Calculated properties

Within B2GP-PLYP-D3(BJ)//ωB97X-D3(BJ), the gas-phase dissociative ionization e⁻ + CrCp(NH2) → CrCp + NH2⁺ + 2 e⁻ (remark: not checked against measurements) is found to have a thermochemical onset at 0 K of 14.73 eV.